1. magnesium hexafluorostannate (space group P312): HSE computed lowest direct bandgap 7.601 eV, shear modulus (VRH average) 35.69 GPa, aggregate Young's modulus Y (VRH) 86.03 GPa, elastic constant C11 76.36 GPa, elastic constant C12 24.95 GPa, elastic constant C13 32.83 GPa
2. Zn₂B₂SiO₇ (space group P4̄2₁m): r²SCAN computed lowest direct bandgap 4.365 eV
3. Mg₃Hg₂SeTe₄ (space group R3m), +1% equibiaxial strain in (0001): HSE computed lowest direct bandgap 1.166 eV, strain energy per atom 1.522 meV/atom, mean in-plane stress σ_∥ (positive = tensile) 0.754 GPa
4. C4H9NSe3 (space group P212121): rVV10 computed lowest direct bandgap 0.871 eV